Computed values

Calculations on Sc2Li2Sn in P4/mbm, no. 127 with GGA-PBE yield a formation energy of -0.19 eV atom⁻¹.